* tetragonal AuGaS2 [P42/m]: r²SCAN mean electron mass 1.08 electron masses
* GeO2 [P21/c]: GGA-PBEsol mean electron mass 0.53 electron masses
* orthorhombic Sr2ZrPbO6 [Pmna]: TM mean electron mass 0.41 electron masses
* rhombohedral InTlF6 [R-3]: GGA-PBEsol mean electron mass 0.53 electron masses
* Sb4N6O [Pnnm]: r2SCAN+D4 mean electron mass 0.29 electron masses
* trigonal GaAl2P2As [P3m1]: r²SCAN mean electron mass 0.40 electron masses
* orthorhombic lead(II) metasilicate (PbSiO3) [Amm2]: WC mean electron mass 0.22 electron masses
* orthorhombic CH3GeNO [Pnma]: r2SCAN+D3(BJ) mean electron mass 1.26 electron masses
* orthorhombic tin monophosphide (SnP) [Cmc21]: r2SCAN+D3(BJ) mean electron mass 0.35 electron masses
* BeZn4Se3Te2 [Imm2]: GGA-PBEsol mean electron mass 0.11 electron masses
* orthorhombic ordered Mg0.25Zn0.75S0.25Te0.75 [Amm2], uniaxially strained by -1% along [100]: GGA-PBEsol mean electron mass 0.10 electron masses
* cubic Sr6SnO8 [Fm-3m]: r²SCAN mean electron mass 0.39 electron masses